Computed values

GaN in P63mc, recoiling N atom, wurtzite structure, bonded to 4 Ga, 192-atom cell at 0 K, kicked about 3° off [000-1], 3° from pointing at a bonded neighbour, on a line that passes 0.1 Å from the Ga atom 1.9 Å ahead
functional: r2SCAN molecular dynamics
farthest excursion of the struck atom (after a recoil of 35.7 eV): 1.88 Å
farthest excursion of the struck atom (after a recoil of 42.8 eV): 1.94 Å
farthest excursion of the struck atom (after a recoil of 51.4 eV): 3.06 Å
farthest excursion of the struck atom (after a recoil of 61.6 eV): 3.23 Å

fully dehydroxylated α-quartz SiO2(0001) face with surface siloxane bridges, Al atom (bonded to 3 Cl, and to O of the surface) of intact adsorbed AlCl3, adsorption density 0.70 nm⁻²
functional: r2SCAN ΔSCF on r2SCAN+rVV10 geometries
remark: its lab check passed, but had no case like this; its calibration, in a metal, may not carry over
core-level Al 2p3/2 binding energy (from the vacuum level of the adsorbate-free surface, calibrated to one measured line): 80.83 eV

gaseous Y(tBu)Cl2, name: (tert-butyl)dichloroyttrium
functional: binary-encounter-Bethe (BEB) theory on G0W0 levels//ωB97X-D3(BJ)
remark: not checked against measurements
electron-impact ionization rate coefficient (Maxwellian electrons, kT = 2 eV): 7.6e-16 m³/s
electron-impact ionization rate coefficient (Maxwellian electrons, kT = 3 eV): 5.7e-15 m³/s
electron-impact ionization rate coefficient (Maxwellian electrons, kT = 5 eV): 3.5e-14 m³/s
electron-impact ionization rate coefficient (Maxwellian electrons, kT = 10 eV): 1.7e-13 m³/s

ZnO in the flat-layer P6_3/mmc-type hexagonal structure (planarity imposed), 8.33% of cation sites occupied by Cd, wz (0001) in-plane lattice, ε∥ = -3%, 1 SQS, Zn44Cd4O48
functional: LDA
remark: not checked against measurements
lattice constant a: 3.121 Å
lattice constant c: 5.616 Å

SH-decorated Si dangling bond with three Si back-bonds near the Al2O3/Si(001) interface, 0.9 Å deep in Si, interface 1, top Al2O3/Si(001) interface
functional: r2SCAN
remark: one site in one model; the passivant also bonds to other atoms; this method missed its lab check
S-H bond length (charge state 0): 1.348 Å
harmonic S-H stretch wavenumber (charge state 0): 2563 cm-1
anharmonic S-H stretch wavenumber (charge state 0): 2436 cm-1
harmonic S-D stretch wavenumber (charge state 0): 1840 cm-1
anharmonic S-D stretch wavenumber (charge state 0): 1775 cm-1

gas-phase reaction SiH2(N(CH3)2)(OCH3) + CH3OH → SiH(N(CH3)2)(OCH3)2 + H2
functional: PW6B95-D3(BJ)//ωB97X-D3(BJ)
remark: the same calculation in ωB97M-V missed its lab check on activation energies
activation enthalpy at 298 K (from separated reactants, singlet path): 99.6 kJ/mol

Ti2CN in I41/amd, Zr at the Ti position, ordered alloy
functional: PBEsol on r2SCAN geometries
remark: not checked against measurements
solution energy (against bulk Zr and bulk Ti): 0.61 eV

the gas-phase protolysis Al(CH3)2Cl + CH3CH2OH → Al(CH3CH2O)(CH3)2 + HCl
functional: collision-limit rate theory on CCSD(T)//ωB97X-D3(BJ)
remark: the same calculation in ωB97M-V missed its lab check on rates; no saddle was found, and the real rate may be far lower
log10 of an upper bound on the rate constant in cm³ molecule⁻¹ s⁻¹ (100 °C, high-pressure limit): -13.9
log10 of an upper bound on the rate constant in cm³ molecule⁻¹ s⁻¹ (200 °C, high-pressure limit): -13.2
log10 of an upper bound on the rate constant in cm³ molecule⁻¹ s⁻¹ (300 °C, high-pressure limit): -12.7
log10 of an upper bound on the rate constant in cm³ molecule⁻¹ s⁻¹ (400 °C, high-pressure limit): -12.3

Si(100)-(2×1), with one Cl on each dimer atom, etch step (*Si)2(*SiCl)SiCl + Cl2(g) → (*Si)2SiCl2 + *SiCl2 (Cl2 breaking the Si-Si dimer bond; biaxially strained by +2%), 1.23 nm² cell
functional: r2SCAN+rVV10
remark: a state is metallic, and so sensitive to the k-mesh; its electronic state is in doubt
change in the cell's outward dipole (at the transition state, from the surface before the step): -0.27 e Å

AbC AcB-stacked SnSSe on SnS2, with SnSSe ordered S-Sn-Se from the bottom, stacking written from the bottom layer up, anion sites capitalized, lattice mismatch fully accommodated by strain
functional: LDA
remark: not checked against measurements
interlayer spacing between the facing atomic planes: 2.746 Å
electrostatic potential step (vacuum above minus below): 328.8 mV
interlayer shear mode of rigid layers: 21.9 cm-1
interlayer breathing mode of rigid layers: 32.6 cm-1

the reaction MoHCp(CO)3* → MoH(cyclo[CCHCHCHCH])(CO)3* + H* on Mo(110) precovered with 11.4 O per nm², 1.75 nm² cell
functional: harmonic transition-state theory on rev-vdW-DF2
remark: this method missed its lab check on clean surfaces' barriers; the layer has a lower arrangement that the search missed; the barrier may be far too high, as the path may not begin at the reactant's lowest pose; may be too fast, as any rise to the separated fragments isn't counted
log10 of the reaction probability per collision from the gas (300 °C, if the layer doesn't block it): -1.4

baddeleyite (ZrO2), F at the O position neighboring Nb at the Zr position, charge 0, spin 1, on the O site with 3 Zr at a mean 2.09 Å, about C1 symmetry, nucleus: Zr with 7 O at 2.06 to 2.27 Å, 3.38 Å from the atom with the most spin
functional: r2SCAN on HSE06 geometries
remark: not checked against measurements
quadrupole coupling eQVzz/h of ⁹¹Zr: -22.8 MHz

β-Si3N4(0001) with 6.0 × 10¹⁴ Si-H and 6.0 × 10¹⁴ NH cm⁻², etch step (*N)2(*NH)SiH + HF(g) + NH3(g) → (*N)2SiHF···*NH2 + NH3(g) (HF adding across the Si-N back bond (to *NH), with NH3 as the proton's relay), lateral cell size: 1.50 nm²
functional: r2SCAN+rVV10
remark: this method missed its lab check on barriers
activation barrier (from the adsorbed state): 1.08 eV
transition-state energy (relative to the separated reactants): -0.13 eV
reverse barrier (from the adsorbed products): 0.14 eV
overall barrier (largest rise from any state to a later one, desorption included): 1.19 eV

substitutional Re on the W site in amorphous Ni55W45, averaged over sites
functional: PBEsol on r2SCAN geometries
remark: the same calculation in r2SCAN missed its lab check; a learned potential made the glass; only 1 site gave a value; sites were chosen for an easy hop of the host's atom
activation energy of the vacancy hop relative to W's own (barrier difference less binding): 0.13 eV

diamond-cubic Ge in Fd-3m, Mn at an interstitial site, at the measured lattice, charge +2, spin 5/2, about Td symmetry, nucleus: Ge with 4 Ge at 2.45 to 2.52 Å and 1 Mn at 2.58 Å, 2.58 Å from the atom with the most spin, mean of 4 alike
functional: HSE06
remark: the isotropic part lacks core polarization
isotropic ⁷³Ge hyperfine coupling a: 0.58 MHz
axial ⁷³Ge hyperfine coupling b (A∥ = a + 2b): 0.49 MHz

hydroxylated hexagonal La2O3(0001), with 10.0 OH per nm², C atom (in C4H10Al; bonded to 2 H, C and Al; one of 2 alike) of the adsorbed product of the step O-H* + AlEt3 → O-AlEt2* + C2H6, coverage 0.83 per nm²
functional: r2SCAN ΔSCF on r2SCAN+rVV10 geometries
remark: not checked against measurements; one of several forms of this termination; the surface is metastable, as it has a lower form; the product may have lower forms; a little less sure, as it converged slowly
core-level C 1s binding-energy shift (relative to C bonded to 2 H, C and Al in gaseous AlEt3): -1.96 eV
final-state (screening) part of the C 1s shift (relative to C bonded to 2 H, C and Al in gaseous AlEt3): -0.93 eV